Computed values

[r2SCAN+rVV10] Na2AuSb [Cmcm, no. 63]: computed electronic band gap = 0.50 eV
[r2SCAN+rVV10] Pt(SO4)2 [C2/m]: bulk elastic modulus = 23 GPa
[rev-vdW-DF2] Tl4OsO5 [I4, no. 79]: calculated density = 9.18 g/cm3, energy above the convex hull of competing phases = 65 meV/atom
[r2SCAN with independent particles and HSE06's gap, at long wavelengths] LaBiTc2O10 [Pc, no. 7], gap: HSE06, wavelength: 589, thickness: 500: independent-particle refractive index in the long-wavelength limit = 2.16, Δn(ω→0) in the IPA = 0.026
[DFT-r2SCAN] Y3MgN [Pm-3m, no. 221]: bulk elastic modulus = 75 GPa
[DFT-r2SCAN] caesium lithium tungstate(1 1 2) [I-4, no. 82]: surface energy = 0.34 J m-2
[DFT-r2SCAN] Sc3MgIr4 [Im-3m, no. 229]: formation energy per atom = -0.97 eV atom⁻¹
[DFT-PBEsol] WMo2Tc3Al(0 0 1) [P4/mmm, no. 123]: surface energy = 2.57 J m-2
[DFT-r2SCAN] TiAuAl [F-43m, no. 216]: V/N = 18.6 Å3/atom
[DFT-r2SCAN] LuPtSn [F-43m, no. 216]: V/N = 23.2 Å3/atom
[an optimally tuned hybrid (PBE-based)] α-aluminium fluoride [R-3c, no. 167]: computed smallest vertical gap minus fundamental gap at the optimally tuned hybrid level = 0.00 eV, tuned short-range exact-exchange mixing parameter = 48.6 %, spread of the WF selected for tuning = 0.52 Å²
[r2SCAN+rVV10] Sr2Hf2(O2)F10 [C2/m]: net spin moment = 0.00 μB per atom
[r2SCAN+rVV10] Al6Si6B7N7Se6 [P3]: V/N = 17.5 Å3/atom
[DFT-r2SCAN] CuInGaPSe2 [Imm2, no. 44]: ε_elec from r2SCAN = 10.64
[r2SCAN+rVV10] TiGeO4 [Cmmm]: shear modulus G = 133 GPa, Young's modulus E = 339 GPa
[DFT-r2SCAN] In2Ti5O12 [C2/m, no. 12]: calculated density = 4.55 g/cm3, energy above the convex hull of competing phases = 66 meV/atom